## VCrMoMn3 (I4/mmm)
SevenNet-l3i5 (machine-learned potential) results
GH: 53.16 GPa
modulus of elasticity (Hill average): 148.4 GPa
maximum phonon frequency at Γ (simulation cell): 270.6 1/cm
ν_VRH: 0.396
longitudinal wave speed cL in a polycrystal: 6.103 km s⁻¹
polycrystalline transverse sound velocity: 2.533 km s⁻¹

## VCrIrSi(1 1 0) surface (F-43m), 4.1 Å slab
v2-sregTM results
remark: doubtful
magnetic moment per atom: 0.43 Bohr magnetons per atom

## Rh2Co4Pt(11-20) surface (R3m), 6.5 Å slab
r²SCAN results
E_surf: 2.19 J/m2

## BaCaPb(1 0 0) surface (P4/nmm), 10.5 Å slab
r2SCAN+rVV10 results
computed bandgap energy: 0.24 eV

## Zr2AuC (Cmcm)
PET-OMat-S (machine-learned potential) results
remark: without LO-TO splitting
top zone-centre optical mode: 555 1/cm

## AuIn, film with its surfaces parallel to the (001) planes, ≈13-Å-thick layer
PBEsol results
work function: 4.47 eV

## Ga4PAs3 (Cm), neutral As-on-Ga antisite (site 1 of 8), 32-atom cell, from the pure elements
PBEsol results
defect formation energy: 2.14 eV

## Sr2GeO4 (strontium orthogermanate) (Fddd), In-for-Ge substitution, 1/4 substitution
RS-DDH results
computed largest spacing between adjacent energy levels near the Fermi level: 3.994 eV
computed HOMO-LUMO gap: 1.984 eV
net spin magnetization integrated over the cell: 1 μB
max. atomic spin moment ms: 0.242 μB

## LaYS3 (lanthanum yttrium sulfide) (P21/m), (0 1 0)-oriented surface, 11.9 Å slab
HISS results
remark: doubtful: it includes the strain energy of another functional's geometry
E_surf: 0.91 J/m2

## Ca2Ir3AuGe4 (P-4m2), neutral vacant Au site, 40-atom supercell
rSCAN results
average DOS within approximately ±0.4 eV of the Fermi level: 0.487 states/eV per atom

## MgCd4O5(1 0 0) surface (I-4), 15.7 Å slab
r²SCAN results
computed bandgap energy: 0.22 eV

## Zr2TaNbN4 (P3m1), neutral Nb vacancy, 32-atom cell
r²SCAN results
mean radial displacement of the defect's first coordination shell (positive outward): 0.080 Å
maximum change in position of a host atom: 0.094 Å

## Ni2CuAl3 (P4/mmm), (110) surface, 6.1 Å film
HSE03 results
average DOS within approximately ±0.2 eV of the Fermi level: 0.312 states/eV per atom

## SrYBS4 (P21/m), Zn-for-B substitution, 1/4 substitution
r²SCAN results
a: 6.297 Å
lattice parameter b: 6.235 Å
c-axis length: 8.019 Å
average bond length at the dopant site (4 nearest neighbors): 2.271 Å
volume change per atom: 2.143 %

## YAu3Ga2 (C2/m), (100) surface, 7.6 Å film
r²SCAN results
mean nearest-neighbour (NN) spacing: 2.620 Å
height difference between the highest and lowest nuclei in the film: 6.638 Å
shortest nearest-neighbor distance: 2.522 Å

## Ag2Ga2SeTe3 (C2), Sb-for-Te substitution (site 2 of 2), 1/12 substitution
HSE06 results
remark: doubtful: it includes the strain energy of another functional's geometry
substitutional energy: 1.38 eV

## HfZr3N (Pm-3m), neutral vacant Zr site, 40-atom supercell
HSE06 results
average DOS within approximately ±0.4 eV of the Fermi level: 0.693 states/eV per atom

## RuPd3Si4 (Pm)
revTPSS results
average DOS within approximately ±0.4 eV of the Fermi level: 0.284 states/eV per atom

## Zr3S2Se4, neutral vacant Zr site (next to 4 S and 2 Se) in a sheet, 27-atom cell, chemical potentials of the pure elements
mBEEF results
remark: doubtful: it includes the strain energy of another functional's geometry
defect formation energy: 6.69 eV

## BaSi2 (barium disilicide) (P4332), neutral Ag at an interstitial site, 48-atom supercell
PBEsol results
computed HOMO-LUMO gap: 0.000 eV

## Cr2Rh5, film with its surfaces parallel to the (001) planes, ~10 Å thick ({11-23} of the parent hexagonal lattice)
N12 results
computed bandgap energy: 0.00 eV

## YAgTe2O8 (I-4), Nb substituting for Te (site 1 of 2), 1 in 8
optB86b-vdW results
remark: doubtful: the moment doesn't fit the electron count, so bands are partly filled on this k-mesh
computed largest spacing between adjacent energy levels near the Fermi level: 0.983 eV
computed HOMO-LUMO gap: 0.000 eV

## Li2CaAg2As2 (R-3m), neutral As antisite on the Ag site, 28-atom cell, chemical potentials of the pure elements
HSE06 results
remark: doubtful: it includes the strain energy of another functional's geometry
defect formation energy: 1.15 eV

## Ga4Al4Te3Se5 (P3m1), neutral vacant Se site (site 3 of 5), 48-atom cell, chemical potentials of the pure elements
rev-vdW-DF2 results
remark: doubtful: it includes the strain energy of another functional's geometry
defect formation energy: 3.57 eV